cubic K₂SiF₆
functional: HSE06, of the electrons alone, at long wavelengths
refraction index: 1.337
Δn: 0.000
experiment: refractive index 1.3391 (I1_1 type, at 589 nm)

orthorhombic BaCu₂Se₂
functional: r²SCAN, of the electrons alone, at long wavelengths
refraction index: 3.000
Δn: 0.210

Li₂HgSc₂Te₅ in R3m
functional: r²SCAN, of the electrons alone
refraction index: 3.136
Δn: 0.228

Na₃LaBr₆ in R3
functional: r²SCAN, of the electrons alone, at long wavelengths
refraction index: 1.713
Δn: 0.001

KNa2Cu3Te3 in P-6m2
functional: r²SCAN, of the electrons alone, at long wavelengths
refraction index: 2.684
Δn: 0.753

RbPdCrF₆ in F4̄3m
functional: PBE+U, of the electrons alone
refraction index: 1.774
Δn: 0.000

Rb₂MnCl₅ in P4/mmm
functional: PBE+U, of the electrons alone, at long wavelengths
refraction index: 1.712
Δn: 0.109

LiGeP in P63mc
functional: r²SCAN, of the electrons alone
refraction index: 3.220
Δn: 0.594